Calculated properties

Crystal	Space group	experiment	Functional	Result
tetragonal NiAg8	I4/mmm, No. 139	-	DFT-PBEsol	single-crystal elastic constant C33 152.8 GPa; single-crystal elastic constant C44 61.57 GPa; ν (Hill average) 0.362; polycrystalline longitudinal sound velocity 4.090 km/s; vt (polycrystal) 1.904 km/s; ΘD (elastic) 253.6 K
rhombohedral SnCdZn2Ca2Ba	R3m, No. 160	-	DFT-PBEsol	single-crystal elastic constant C33 33.84 GPa; single-crystal elastic constant C44 19.37 GPa; ν (Hill average) 0.264; polycrystalline longitudinal sound velocity 3.378 km/s; vt (polycrystal) 1.912 km/s; ΘD (elastic) 208.5 K
RbIBr6	R-3m	-	DFT-PBEsol	single-crystal elastic constant C33 25.38 GPa; single-crystal elastic constant C44 11.92 GPa; median of the energy distribution of optical transitions 0.953 eV; ν (Hill average) 0.283; polycrystalline longitudinal sound velocity 2.127 km/s; vt (polycrystal) 1.169 km/s
hexagonal Au2Ba	P6/mmm, No. 191	-	SOGGA11	single-crystal elastic constant C33 36.68 GPa; single-crystal elastic constant C44 17.34 GPa; ν (Hill average) 0.315; polycrystalline longitudinal sound velocity 2.385 km/s; vt (polycrystal) 1.238 km/s; ΘD (elastic) 133.8 K
tetragonal Hg4SSe2Te	P4mm, No. 99	-	DFT-PBEsol	single-crystal elastic constant C33 78.88 GPa; single-crystal elastic constant C44 16.49 GPa; ν (Hill average) 0.359; polycrystalline longitudinal sound velocity 3.015 km/s; vt (polycrystal) 1.415 km/s; ΘD (elastic) 165.4 K
tetragonal In2Ni3AgZr2	P-4m2, No. 115	-	DFT-r2SCAN	single-crystal elastic constant C33 176.6 GPa; single-crystal elastic constant C44 61.66 GPa; ν (Hill average) 0.348; polycrystalline longitudinal sound velocity 4.823 km/s; vt (polycrystal) 2.330 km/s; ΘD (elastic) 306.9 K
tetragonal AgMn2Ta3	P4/mmm, No. 123	-	DFT-PBEsol	single-crystal elastic constant C33 280.8 GPa; single-crystal elastic constant C44 89.89 GPa; ν (Hill average) 0.328; polycrystalline longitudinal sound velocity 4.789 km/s; vt (polycrystal) 2.424 km/s; ΘD (elastic) 327.6 K
tetragonal ZnGeAs2	P-4m2, No. 115	ZnGeAs2 (I-42d): transverse speed of sound = 2.73 km/s, Debye temperature = 263 K (from elastic constants)	DFT-PBEsol	single-crystal elastic constant C33 103.7 GPa; single-crystal elastic constant C44 49.14 GPa; ν (Hill average) 0.269; polycrystalline longitudinal sound velocity 4.708 km/s; vt (polycrystal) 2.646 km/s; ΘD (elastic) 310.7 K
tetragonal Pd2Pt2Ba2Sb3	I-4m2, No. 119	-	DFT-PBEsol	single-crystal elastic constant C33 140.7 GPa; single-crystal elastic constant C44 30.90 GPa; ν (Hill average) 0.344; polycrystalline longitudinal sound velocity 3.684 km/s; vt (polycrystal) 1.795 km/s; ΘD (elastic) 205.8 K
Mo4IrRhCo2	P4/mmm	-	HSEsol	single-crystal elastic constant C33 566.7 GPa; single-crystal elastic constant C44 193.7 GPa; ν (Hill average) 0.283; polycrystalline longitudinal sound velocity 6.577 km/s; vt (polycrystal) 3.616 km/s; ΘD (elastic) 507.7 K
Ti2AlO	P63/mmc	-	DFT-HSE06	single-crystal elastic constant C33 303.9 GPa; single-crystal elastic constant C44 113.7 GPa; ν (Hill average) 0.240; polycrystalline longitudinal sound velocity 8.383 km/s; vt (polycrystal) 4.904 km/s; ΘD (elastic) 695.0 K
Ba2Ag4InSn3	P-4m2	-	DFT-HSE06	single-crystal elastic constant C33 75.90 GPa; single-crystal elastic constant C44 22.61 GPa; ν (Hill average) 0.307; polycrystalline longitudinal sound velocity 3.296 km/s; vt (polycrystal) 1.740 km/s; ΘD (elastic) 193.0 K
rhombohedral BiGaMg2O6	R3, No. 146	-	DFT-r2SCAN	single-crystal elastic constant C33 269.4 GPa; single-crystal elastic constant C44 84.60 GPa; ν (Hill average) 0.277; polycrystalline longitudinal sound velocity 6.600 km/s; vt (polycrystal) 3.667 km/s; ΘD (elastic) 547.7 K
hexagonal Bi2NiPdLa2	P-6m2, No. 187	-	DFT-PBEsol	single-crystal elastic constant C33 88.26 GPa; single-crystal elastic constant C44 37.01 GPa; ν (Hill average) 0.352; polycrystalline longitudinal sound velocity 3.457 km/s; vt (polycrystal) 1.652 km/s; ΘD (elastic) 189.4 K
rhombohedral Zn2HgBeTe4	R3m, No. 160	-	BEEF-vdW	single-crystal elastic constant C33 83.30 GPa; single-crystal elastic constant C44 16.50 GPa; ν (Hill average) 0.295; polycrystalline longitudinal sound velocity 3.338 km/s; vt (polycrystal) 1.799 km/s; ΘD (elastic) 192.1 K
trigonal Mg3Pt2	P-3m1, No. 164	-	DFT-HSE06	single-crystal elastic constant C33 164.3 GPa; single-crystal elastic constant C44 34.10 GPa; ν (Hill average) 0.326; polycrystalline longitudinal sound velocity 4.073 km/s; vt (polycrystal) 2.069 km/s; ΘD (elastic) 261.1 K